Calculated properties

r2SCAN+rVV10 gives TlSrBr2Cl (space group Cmcm) a shear modulus of 9 GPa and an E-modulus of 25 GPa.
r²SCAN predicts that Ni8Cu3Ga4Ge2Si2 (space group #38) has a shear modulus of 68 GPa and an E-modulus of 178 GPa.
r²SCAN gives Na3AlO3 (space group #12) a shear modulus of 26 GPa and an E-modulus of 69 GPa.
r²SCAN gives FeSn2 (space group #140) a shear modulus of 61 GPa and an E-modulus of 147 GPa.
r2SCAN+rVV10 gives In5Se7 (space group R-3) a shear modulus of 19 GPa and an E-modulus of 50 GPa.
r²SCAN predicts that PmSmMgSiO6 (space group #4) has a shear modulus of 109 GPa and an E-modulus of 271 GPa.
r²SCAN predicts that Y6Cu16Zn7 (space group #225) has a shear modulus of 42 GPa and an E-modulus of 110 GPa.
r2SCAN+U gives Mg3NiO4 (space group #65) a shear modulus of 129 GPa and an E-modulus of 311 GPa.
r²SCAN gives Sc2SiAs (space group #141) a shear modulus of 59 GPa and an E-modulus of 146 GPa.
r2SCAN+rVV10 gives Tl4TiO4 (space group #86) a shear modulus of 5 GPa and an E-modulus of 15 GPa.
r²SCAN predicts that ZrMnFe (space group #74) has a shear modulus of 64 GPa and an E-modulus of 151 GPa.
r²SCAN gives NaSr2(SO4)(SeO4)(OH) (space group #152) a shear modulus of 22 GPa and an E-modulus of 58 GPa.
r²SCAN predicts that NiCu4C4 (space group #164) has a shear modulus of 56 GPa and an E-modulus of 141 GPa.
r2SCAN+rVV10 gives rutile GeO2 (space group P42/mnm) a shear modulus of 150 GPa and an E-modulus of 376 GPa. In experiments on it, the shear modulus is 150.8 GPa (rutile structure, 298 K, isotropic average) and the Young's modulus is 378 GPa (tetragonal, isotropic average).
r2SCAN+rVV10 predicts that CdSnAs4 (space group #62) has a shear modulus of 15 GPa and an E-modulus of 38 GPa.
r2SCAN+rVV10 predicts that Ag2HgSnTe4 (space group #82) has a shear modulus of 13 GPa and an E-modulus of 35 GPa.
r2SCAN+rVV10 predicts that Ba4Be3SiO6N2 (space group #12) has a shear modulus of 39 GPa and an E-modulus of 104 GPa.
r²SCAN predicts that Zr2MoCN (space group #129) has a shear modulus of 155 GPa and an E-modulus of 384 GPa.
r²SCAN predicts that Sc3CuZn2N (space group #74) has a shear modulus of 71 GPa and an E-modulus of 176 GPa.
r²SCAN gives Mg8Zn8Sn8Ge8AsN31 (space group #1) a shear modulus of 77 GPa and an E-modulus of 198 GPa.
GGA-PBEsol gives TiSiAs (space group #129) a shear modulus of 105 GPa and an E-modulus of 251 GPa.
r2SCAN+U gives MoO3 (space group #161) a shear modulus of 26 GPa and an E-modulus of 63 GPa.
r2SCAN+rVV10 predicts that La4Pd2ThTe8 (space group #82) has a shear modulus of 25 GPa and an E-modulus of 66 GPa.
r²SCAN gives K2Nb5O8 (space group #123) a shear modulus of 87 GPa and an E-modulus of 210 GPa.